DFT results

crystal, space group, functional, remark, E_f [eV per atom], measured
Au₃Ag₂Cu₇, #115, DFT (r2SCAN), doubtful: it includes the strain energy of another functional's geometry, 0.01, -
Ag₈Cu₃Co₂O₁₀, #8, PBE+U, -, -0.61, -
Au₂AgSn₂, #141, SevenNet-0 (machine-learned potential), -, -0.06, -
Sn₂CGe, #160, PET-OMat-S (machine-learned potential), -, 0.63, -
W₂IrCo₅, #38, DFT (LDA), doubtful, -0.22, -
GaAl₂BN₄, #42, PET-MAD-S 1.6 (machine-learned potential), -, -1.12, -
In₄N₃As, #156, DFT (PBE), -, 0.18, -
ordered MoTiSi₁.₅Ge₀.₅, #6, PET-OMat-S (machine-learned potential), -, -0.33, -
ordered Sn₀.₅Ge₀.₅O₂, #113, SevenNet-0 (machine-learned potential), -, -1.64, -
MoReS2Se2, P-6m2, PET-OMat-S (machine-learned potential), doubtful: it includes the strain energy of another functional's geometry, -0.45, -
TaSiC₂, #156, DFT (r2SCAN), doubtful: it includes the strain energy of another functional's geometry, -0.11, -
Rb2YV5O15, Cmmm, PBE+U, -, -2.45, -
ordered Zr₁.₅Ti₁.₅C₂, #156, DFT (PBEsol), -, -0.72, -
ZnIn4GeN6, Cm, optB88-vdW, -, -0.11, -
CaCdSn, #189, DFT (r2SCAN), doubtful: it includes the strain energy of another functional's geometry, -0.54, -
Sr₄ScNbS₈, #12, DFT (PBE), -, -1.70, -
CoNiAl₂, #123, MACE-MPA-0 (machine-learned potential), -, -0.63, -
Pt₃Cd₃Ga₂, #25, PET-OMat-S (machine-learned potential), -, -0.19, -
VSn₃O₈, #3, DFT (PBEsol), -, -1.89, -
La₄FeRu₃Si₄, #121, PW91, doubtful: it includes the strain energy of another functional's geometry, -0.68, -
Nd₄IrNi₆Si₆, #229, DFT (PBE), -, -0.63, -
TaAl, #12, LAK, doubtful: it includes the strain energy of another functional's geometry, -0.16, TaAl (phase not stated): formation enthalpy = -19.2 kcal/mol (298 K)
RePC, #25, DFT (PBEsol), doubtful: it includes the strain energy of another functional's geometry, 0.71, -
hexagonal GeSb4Te7, P-3m1, DFT (LDA), -, -0.11, "formation enthalpy = -135.32 kJ/mol (layered tetradymite-like, 298 K, silver-saturated, extrapolated from 455-505 K, EMF of galvanic cells)"